Calculated properties

compound; system; functional; remark; segregation energy E_seg relative to the centre of the film (negative if favourable) [eV per La]
unsupported 6-cation-layer HfO2 (-111) slab cleaved from the monoclinic P21/c phase; both faces carrying 2 H2O each, La-doped (2 La for Hf, 1 V_O) per 44 Å² cell, dopants just beneath the outermost cation layer; PBEsol on r2SCAN+rVV10 geometries; the same calculation in r2SCAN+rVV10 missed its lab check; -0.210